DFT results

| Compound | Space group | Case | Method | Result |
|---|---|---|---|---|
| RhNiCu2 | Pmm2 | - | DFT-HSE06 | DOS within ~0.4 eV of EF 0.355 states/eV per atom; spin polarization near the Fermi level -25.59 %; largest local spin magnetic moment μ_spin 1.090 Bohr magnetons |
| LuTi2Al3Ga | #42 | - | OFR2 | DOS within ~0.4 eV of EF 0.839 states/eV per atom; ΔH_mix relative to LuTi2Ga4 (I4/mmm) and LuTi2Al4 (I4/mmm) -2.613 meV/atom |
| MgSc4Zr | #123 | - | DFT-r2SCAN | DOS within ~0.4 eV of EF 1.363 states/eV per atom |
| Cu2SiTe2S | #8 | - | HISS+SOC | DOS within ~0.4 eV of EF 0.131 states/eV per atom |
| AuGa4AlSb6 | #156 | - | DFT-PBEsol | DOS within ~0.4 eV of EF 0.262 states/eV per atom; G_VRH 18.19 GPa; Young's modulus E in the Hill approximation 49.09 GPa; C11 82.50 GPa; C12 38.94 GPa; C13 39.03 GPa |
| ordered Ta0.5Nb0.5Ru | #74 | - | DFT-PBEsol | DOS within ~0.4 eV of EF 0.901 states/eV per atom; G_VRH 57.80 GPa; Young's modulus E in the Hill approximation 161.6 GPa; maximum zone-centre vibrational frequency of the computational cell 235.5 cm⁻¹; ΔH_mix relative to TaRu (Cmmm) and NbRu (Cmmm) 0.402 meV/atom; Hill-averaged Poisson ratio 0.398 |
| HfZrTa2V4Ge4 | #107 | - | SCAN | DOS within ~0.4 eV of EF 0.436 states/eV per atom |
| B2 RuGa | Pm-3m | - | DFT-r2SCAN | DOS within ~0.4 eV of EF 0.802 states/eV per atom; G_VRH 104.5 GPa; Young's modulus E in the Hill approximation 272.0 GPa; C11 334.1 GPa; C12 174.7 GPa; C44 125.4 GPa |
| MoCu2 | #63 | in the unit cell of TiCu2 | optPBE-vdW | DOS within ~0.4 eV of EF 0.867 states/eV per atom |
| In7Sn2 | P-31m | - | r²SCAN+SOC | DOS within ~0.4 eV of EF 0.434 states/eV per atom |
| Sn7Ge | I-42m | - | DFT-r2SCAN | DOS within ~0.4 eV of EF 0.464 states/eV per atom; maximum zone-centre vibrational frequency of the computational cell 153.5 cm⁻¹; enthalpy of mixing ΔH_mix with respect to pure I41/amd tin and I41/amd germanium 12.35 meV/atom |
| ZrW3S7Se | #156 | - | rVV10 | DOS within ~0.4 eV of EF 0.413 states/eV per atom; G_VRH 33.00 GPa; Young's modulus E in the Hill approximation 80.48 GPa; C11 148.2 GPa; C12 18.68 GPa; C13 20.26 GPa |